Calculated properties

With optB88-vdW, we obtain for Fr9Bi2Sb in Immm (remark: doubtful: it includes the strain energy of another functional's geometry) an enthalpy of mixing ΔH_mix from the Fm-3m end members Fr3Bi and Fr3Sb of 0.234 meV per atom.